Computed values

With r²SCAN+U, we obtain for Mg$_{30}$MnAlO$_{32}$ (P4/mmm, No. 123) a field gradient Vzz (Mn) of 9.53 ×10²¹ V/m², a field gradient's asymmetry (Mn) of 0.93, a quadrupole coupling size (Mn) of 76.1 MHz, a highest NQR line (Mn) of 20.3 MHz, a field gradient Vzz (Al) of -3.34 ×10²¹ V/m² and a field gradient's asymmetry (Al) of 0.01.